Simulation summary

| Formula | Symmetry | Case | Method | Remark | Vacuum work function [eV] |
|---|---|---|---|---|---|
| CaPtAuAl2 | P4/nmm, No. 129 | (100)-oriented surface, 6.4 Å film | hybrid DFT (HSE06) | doubtful | 3.93 |
| Ta2VW3 | P4/mmm | (110) surface, 8.9 Å film | DFT (r2SCAN) | - | 4.84 |
| Mg6Ir2Ag | P-3m1 | (11-20) surface, 9.1 Å film | DFT (LDA) | - | 3.58 |
| Pd6CuZn2 | Fmmm, No. 69 | (100)-oriented surface, 8.0 Å film | vdW-DF-cx | - | 4.86 |
| AgCo2NiF8 | - | (010) thin film, about 10 Å thick (on the ordered crystal's own axes), with H for the outermost F | HISS | doubtful: this k-mesh is coarse for a metal | 5.46 |
| TaAgS2 | P6_3/mmc, No. 194 | (10-10)-oriented surface, 8.5 Å film | DFT (r2SCAN) | - | 4.32 |
| CrAl12 | - | (001) film, about 8 Å thick, with Zn for the outermost Al | DFT-PBEsol | - | 4.24 |
| Cu2AsCl | P3m1, No. 156 | (11-20)-oriented surface, 8.3 Å film | BLYP | - | 5.06 |
| CaPd4P2 | P4_2/mnm, No. 136 | (001)-oriented surface, 3.7 Å film | DFT (r2SCAN) | - | 3.92 |
| Ti2Mo | I4/mmm, No. 139 | (001)-oriented surface, 18.9 Å film | hybrid DFT (HSE06) | - | 3.43 |
| Pd2AsTe | P-6m2, No. 187 | (11-20)-oriented surface, 6.0 Å film | optB86b-vdW | - | 5.00 |
| Ni2AgCuAl6 | P3m1, No. 156 | (11-20)-oriented surface, 8.2 Å film | DFT (r2SCAN) | - | 4.64 |
| Ir2PdNi | R-3m, No. 166 | (11-20)-oriented surface, 6.7 Å film | vdW-DF-cx | - | 4.60 |
| Ca6Zn5Ga | Cmmm, No. 65 | (010)-oriented surface, 15.3 Å film | DFT (r2SCAN) | - | 3.07 |
| MnFe4 | R-3m, No. 166 | (0001)-oriented surface, 12.1 Å film | DFT (r2SCAN) | - | 3.77 |
| V3CoNi2 | P4/mmm | (110) surface, 7.1 Å film | DFT-PBEsol | - | 4.50 |
| Ta3Ag2 | I4/mmm, No. 139 | (110)-oriented surface, 9.5 Å film | HISS | - | 4.73 |
| Mo6Ni7 | R-3m, No. 166 | (10-11)-oriented surface, 4.0 Å film | DFT-PBEsol | - | 4.48 |
| LaY4Al5 | P4/mmm, No. 123 | (101)-oriented surface, 10.6 Å film | DFT (r2SCAN) | - | 3.40 |
| Sc2InN | P63/mmc | (10-10) surface, 5.6 Å film | hybrid DFT (HSE06) | - | 3.82 |
| ScTiN | Pnma | (010) surface, 9.4 Å film | DFT-PBEsol | - | 3.02 |
| Pd4Au5 | I4/mmm, No. 139 | (100)-oriented surface, 8.5 Å film | DFT-PBEsol | - | 5.06 |
| YMn2B2 | I4/mmm, No. 139 | (100)-oriented surface, 3.4 Å film | DFT (LDA) | - | 2.73 |
| NpS | Fm-3m | (110) surface, 9.6 Å film | HISS | doubtful: this k-mesh is coarse for a metal | 2.46 |
| Y5Ir2 | - | (001) thin film, about 7 Å thick, with Cu for the outermost Ir | HSE12+SOC | - | 3.11 |
| Hf4S | P2/c, No. 13 | (001)-oriented surface, 8.6 Å film | rMS-RPBEl | - | 3.05 |
| TaW2SnS8 | - | neutral vacant S site (Va_{S}) (next to 2 Sn and 1 W) in a sheet, 36-atom cell | hybrid DFT (HSE06) | doubtful | 5.59 |
| CoPt2Ni4 | C2/m, No. 12 | (100)-oriented surface, 8.4 Å film | hybrid DFT (HSE06) | doubtful | 4.39 |
| CaYCu2Ga4 | Amm2 | (110) surface, 3.6 Å film | DFT-PBEsol | - | 3.17 |
| Mg5Ga4Al4 | I4/m, No. 87 | (110)-oriented surface, 7.7 Å film | hybrid DFT (HSE06) | - | 3.79 |
| Hf5N4 | I4/m, No. 87 | (100)-oriented surface, 7.1 Å film | r²SCAN+D3(BJ) | - | 2.69 |
| Fe5O8 | C2/m, No. 12 | (110)-oriented surface, 14.3 Å film | r²SCAN+rVV10 | - | 5.71 |